DFT results

crystal & space group & case & method & remark & result \\
\hline
Cu & No. 225 & Ni_Cu + H_i defect complex, 108-site supercell & r2SCAN & - & Ni–H distance in the lowest-energy configuration found 1.64 angstrom \\
SiH$_2$Cl$_2$ adsorbate on the clean (10-10) surface of ruthenium & - & coverage 1.09 per nm², intact & vdW-DF2 & the same calculation in r2SCAN+rVV10 missed its lab check; at best metastable, as a reacted form is lower in r2SCAN+rVV10 & electronic adsorption energy ΔE$_{ads}$, exothermic negative -0.54 eV \\
amorphous InGaO_x (In/Ga = 1/5) & - & Ga atom (bonded to 4 O at 1.82 to 1.91 Å), defect-free, quenched sample 4 & HSE06 on r2SCAN geometries & such values missed their lab check; a learned potential made the glass; the sign means little, as η is near 1 & ⁷¹Ga QCC (C_Q) 23.3 MHz \\
amorphous phase of InGaZnO$_4$ (3 K/ps quench) & - & O atom (neighbours Ga at 1.83 Å (which has 4 O), In at 2.05 Å (5 O), In at 2.23 Å (6 O)), defect-free, quenched sample 5, 1 eV broadening, energy scale calibrated to ZnO's measured peak & LAK with a full core hole on r2SCAN geometries & not checked against measurements; a learned potential made the glass & absolute height of the 1st of 3 peaks in the oxygen K-edge absorption spectrum 1.11 Mb; O K-edge XAS peak cross-section (peak 2 of 3) 0.76 Mb; σ$_{peak}$ (O K-edge XAS, peak 3 of 3) 0.62 Mb \\